First-principles data

r2SCAN+rVV10//rev-vdW-DF2 predicts that the Rh(CH$_{2}$CHCH$_{2}$)$_{2}$(CH$_{2}$CHCH)* → Rh(CH$_{2}$CHCH$_{2}$)$_{2}$* + CH$_{2}$CHCH* reaction on silicon-terminated MnP-type RhSi(011) (axes b < a < c) (remark: this method puts whole depositions too far uphill) has a reaction energy with each species adsorbed separately of -0.81 eV.
rev-vdW-DF2//r2SCAN+rVV10 gives the reaction O-H* + Ti(NMe2)4 → O-Ti(NMe2)3* + HNMe2 (Ti(NMe2)4 = tetrakis(dimethylamido)titanium) on amorphous TiO$_{2}$ with 4.1 OH/nm² (simulation cell cross-section 1.46 nm²) (remark: not checked against measurements; one patch of a glass that a learned potential made) a reaction energy from the separated reactants to the adsorbed products of -2.16 eV, a reaction energy including product desorption, relative to the separated reactants of -1.64 eV and an energy required to desorb the gaseous product of 0.52 eV.
rev-vdW-DF2 predicts that the elementary step MoCl$_{5}$(ads) + H(ads) → MoCl$_{4}$(ads) + HCl(ads) on tetragonal MoSi$_{2}$(112) with Si termination (remark: this method puts whole depositions too far uphill) has a reaction energy with each species adsorbed separately of 1.25 eV.
r2SCAN+rVV10//rev-vdW-DF2 gives CH$_{3}$NH(ads) → CH$_{3}$N(ads) + H(ads) on the Ir(111) surface (remark: not checked against measurements) a reaction energy with each species adsorbed separately of -0.50 eV.
RPBE//rev-vdW-DF2 predicts that the elementary step PH* → H* + P* on the Si-terminated (011) facet of IrSi (indexed in the cell with b < a < c) (remark: not checked against measurements) has a reaction energy with each species adsorbed separately of 0.09 eV.
RPBE//rev-vdW-DF2 gives the Si$_{2}$(a) → 2 Si(a) step on an Al$_{3}$Ti(110) slab with Al termination (remark: not checked against measurements) a reaction energy with each species adsorbed separately of -0.27 eV.
RPBE//rev-vdW-DF2 predicts that the reaction Ta(CH3)(NH3)Cl2* → Ta(CH3)(NH2)Cl2* + H* on N-terminated ε-TaN(10-11) (remark: this method puts whole depositions too far uphill) has a reaction energy with each species adsorbed separately of -1.26 eV.
PBE0-D3(BJ) on r2SCAN+rVV10 geometries predicts that the reaction Si-H + HF → Si-F + H2 of one molecule with one Si-H bond in amorphous hydrogenated silicon carbonitride (a-SiCN:H) containing 39 at.% hydrogen (Si$_{36}$N$_{22}$C$_{28}$H$_{54}$ model) (at a representative 1.5 Å Si–H bond, with the attacked Si coordinated by 1 H, 1 N and 2 C, and the leaving H by 1 Si) (remark: the same calculation in r2SCAN+rVV10 missed its lab check on reaction energies; the glass is a bond-switching model) has an E(reacted glass) + E(gas-phase by-product) − E(pristine glass) − E(gas-phase reactant) of -1.34 eV.
optB88-vdW//rev-vdW-DF2 predicts that the reaction HCHO* → HCO* + H* on W(110) (remark: not checked against measurements) has a reaction energy with each species adsorbed separately of -0.57 eV.
RPBE//rev-vdW-DF2 gives the reaction SiF3I* → SiF2I* + F* on Si/Ti-terminated C54-TiSi2(131) (axes a < b < c) (remark: not checked against measurements) a reaction energy with each species adsorbed separately of -1.75 eV.
rev-vdW-DF2 gives the reaction NO* → N* + O* on Sc/Si-terminated ScSi(010) (axes c < a < b) (remark: not checked against measurements; the program warned about an electronic state) a reaction energy with each species adsorbed separately of -2.33 eV.
rev-vdW-DF2 gives the surface reaction CHCCH_ads → CHC_ads + CH_ads over Mo(110) (remark: not checked against measurements) a reaction energy with each species adsorbed separately of -0.78 eV.